Computed values

Ir3CuAl4 in P4/mmm, tetragonal was studied in WC, where its density of states within about 0.2 eV of the Fermi level equals 0.222 states/eV per atom.
RbCa2BO3Br2 in R32, rhombohedral was studied in DFT (PBEsol), where its volume equals 28.9 Å³/atom.
Within HSE06 hybrid DFT, Y2Ni2In in Immm is found to have a theoretical band gap of 0.00 eV.
Within r2SCAN meta-GGA, Na2YBiO4 in P2/m (at 2.5 GPa) is found to have a longest distance from Bi to its first shell of neighbours of 2.384 Å and a change in volume of -2.913 %.